Calculated properties

Within DFT-r2SCAN, Mg4HgIn (space group Pmmm) is found to have a V/N of 21.7 Å³/atom.